Simulation summary

With PBE0-D3(BJ)//ωB97X-D3(BJ), we obtain for the gas-phase dissociative ionization e⁻ + GeMe(OMe)3 → GeMe(OMe)2⁺ + OCH3 + 2 e⁻ (remark: not checked against measurements) a thermodynamic threshold (T = 0 K) of 10.33 eV.
With r2SCAN-D4//ωB97X-D3(BJ), we obtain for the gas-phase electron-impact dissociative ionization e + SbHF<sub>2</sub> → SbHF⁺ + F + 2e (remark: not checked against measurements) a thermodynamic threshold (T = 0 K) of 13.43 eV.
With ωB97M-V//ωB97X-D3(BJ), we obtain for the gas-phase dissociative ionization e⁻ + GeMe3(SiCl3) → GeMe3 + SiCl3⁺ + 2 e⁻ (remark: not checked against measurements) a thermodynamic threshold (T = 0 K) of 11.13 eV.
Calculations on the electron-induced dipolar dissociation of gaseous HfCl<sub>3</sub> into Cl⁻ and HfCl<sub>2</sub>⁺ with ωB97M-V//ωB97X-D3(BJ) (remark: not checked against measurements) yield a thermodynamic threshold (T = 0 K) of 9.12 eV.
Calculations on the gas-phase ion-pair formation e⁻ + Zr(OMe)3(SMe) → Zr(OMe)2(SMe)⁺ + OCH3⁻ + e⁻ with PBE0-D3(BJ)//ωB97X-D3(BJ) (remark: not checked against measurements) yield a thermodynamic threshold (T = 0 K) of 9.34 eV.
With r2SCAN-D4//ωB97X-D3(BJ), we obtain for the gas-phase dissociative ionization e⁻ + ZnEt(NHMe) → ZnEt + NHMe⁺ (rearranged) + 2 e⁻ (remark: not checked against measurements) a thermodynamic threshold (T = 0 K) of 9.15 eV.
With CCSD(T)//ωB97X-D3(BJ), we obtain for the gas-phase ion-pair formation e⁻ + Mg(NMe2)(OH) → Mg(NMe2)⁺ + OH⁻ + e⁻ (remark: not checked against measurements; a ground state's spin is unsure) a thermodynamic threshold (T = 0 K) of 9.96 eV.
With B2GP-PLYP-D3(BJ)//ωB97X-D3(BJ), we obtain for the gas-phase ion-pair formation e⁻ + TaCl3(OtBu) → TaCl3⁻ + OtBu⁺ (rearranged) + e⁻ (remark: not checked against measurements; a ground state's spin is unsure) a thermodynamic threshold (T = 0 K) of 9.46 eV.
With B2GP-PLYP-D3(BJ)//ωB97X-D3(BJ), we obtain for the gas-phase dissociative electron attachment e⁻ + VEtCl3 → VEtCl2 + Cl⁻ (remark: not checked against measurements; spin-contaminated) a thermodynamic threshold (T = 0 K) of -0.18 eV.
With r2SCAN-D4//ωB97X-D3(BJ), we obtain for the gas-phase dissociative ionization e⁻ + CFClBr2 → CFBr2⁺ + Cl + 2 e⁻ a thermodynamic threshold (T = 0 K) of 11.05 eV.
With PBE0-D3(BJ)//ωB97X-D3(BJ), we obtain for gas-phase negative ion production via e⁻ + CF<sub>3</sub>OCF=CF<sub>2</sub> → CF<sub>2</sub>OCFCF<sub>2</sub> + F⁻ (parent molecule: perfluoro(methyl vinyl ether)) (remark: not checked against measurements) a thermodynamic threshold (T = 0 K) of 2.07 eV.
With r2SCAN-D4//ωB97X-D3(BJ), we obtain for the gas-phase electron-impact dissociative ionization e + CFClBr → CFCl⁺ + Br + 2e (remark: not checked against measurements) a thermodynamic threshold (T = 0 K) of 12.01 eV.
With ωB97M-V//ωB97X-D3(BJ), we obtain for the gas-phase dissociative electron attachment e⁻ + InMe(SMe) → InMe + SMe⁻ (remark: not checked against measurements) a thermodynamic threshold (T = 0 K) of -0.25 eV.
Calculations on the gas-phase dissociative ionization e⁻ + TeH(SiH3) → Te(SiH3) + H⁺ + 2 e⁻ with ωB97M-V//ωB97X-D3(BJ) (remark: not checked against measurements) yield a thermodynamic threshold (T = 0 K) of 16.13 eV.
With r2SCAN-D4//ωB97X-D3(BJ), we obtain for the electron-induced dipolar dissociation of gaseous NiCl(OH) into Cl⁻ and Ni(OH)⁺ (remark: not checked against measurements) a thermodynamic threshold (T = 0 K) of 9.21 eV.
With r2SCAN-D4//ωB97X-D3(BJ), we obtain for the gas-phase dissociative electron attachment e⁻ + Ge(OH)(OiPr) → Ge(OH)⁻ + OiPr (remark: not checked against measurements) a thermodynamic threshold (T = 0 K) of 3.17 eV.
With r2SCAN-D4//ωB97X-D3(BJ), we obtain for the gas-phase ion-pair formation e⁻ + SnF4(thf) → SnF4⁻ + THF⁺ + e⁻ (thf: tetrahydrofuran) (remark: not checked against measurements) a thermodynamic threshold (T = 0 K) of 7.47 eV.
With B2GP-PLYP-D3(BJ)//ωB97X-D3(BJ), we obtain for the gas-phase dissociative ionization e⁻ + 1-C6H12 → nPr + allyl⁺ + 2 e⁻ (parent molecule: 1-hexene, allyl: allyl radical) (remark: this method's mean absolute error is over its lab check's limit) a thermodynamic threshold (T = 0 K) of 11.03 eV.
With B2GP-PLYP-D3(BJ)//ωB97X-D3(BJ), we obtain for the EI fragmentation HfH<sub>3</sub>(SH) + e⁻ → [SH]⁺ + HfH<sub>3</sub> + 2e⁻ (gas phase) (remark: not checked against measurements) a thermodynamic threshold (T = 0 K) of 14.66 eV.
Calculations on the reaction GaCl<sub>3</sub>(C<sub>2</sub>H<sub>4</sub>)(g) + e⁻ → GaCl<sub>2</sub>(C<sub>2</sub>H<sub>4</sub>)⁻(g, weakly bound fragment complex) + Cl(g) with B2GP-PLYP-D3(BJ)//ωB97X-D3(BJ) (remark: not checked against measurements) yield a thermodynamic threshold (T = 0 K) of 1.39 eV.
Calculations on the COF<sub>2</sub> + F⁺ + 2e⁻ channel in the electron ionization of gas-phase CF<sub>3</sub>O (parent molecule: trifluoromethoxy radical) with PBE0-D3(BJ)//ωB97X-D3(BJ) (remark: not checked against measurements) yield a thermodynamic threshold (T = 0 K) of 18.56 eV.
With ωB97M-V//ωB97X-D3(BJ), we obtain for the gas-phase dissociative electron attachment e⁻ + AlHEt → AlH + C2H5⁻ (remark: not checked against measurements) a thermodynamic threshold (T = 0 K) of 1.83 eV.
Calculations on the gas-phase dissociative electron attachment e⁻ + BH2(NMe2) → BH(NMe2) + H⁻ with r2SCAN-D4//ωB97X-D3(BJ) (remark: not checked against measurements) yield a thermodynamic threshold (T = 0 K) of 3.62 eV.
Calculations on the gas-phase ion-pair formation e⁻ + SiH3(NH2) → SiH3⁺ + NH2⁻ + e⁻ with r2SCAN-D4//ωB97X-D3(BJ) (remark: not checked against measurements) yield a thermodynamic threshold (T = 0 K) of 11.86 eV.